Formula, Symmetry, Functional, Result
TaAu, P4/nmm, TM, "near-Fermi-level density of states (DOS, window half-width ≈ 0.2 eV) 1.007 states/eV per atom; ⟨vF⟩ 2.897 10⁵ m/s"
Au2CaSnSe2Te2, C2, DFT (PBEsol), ΘD (elastic) 122.4 K
barium metaplumbate, R3m, OFR2, "near-Fermi-level density of states (DOS, window half-width ≈ 0.2 eV) 0.300 states/eV per atom"
normal spinel magnesium aluminate, -, GLLB-SC, calculated band-gap energy 9.05 eV
ZnIn2SnN4, I-4, r2SCAN meta-GGA, formation energy from the elements -0.08 eV atom⁻¹
TaCoCuAl, F-43m, HSE06 hybrid DFT, calculated direct band gap 1.236 eV
Ni4AgSb, C2/m, HSE06 hybrid DFT, mean atomic volume 13.0 Å3/atom
3R delafossite YCuO2, -, HISS, calculated direct band gap 4.613 eV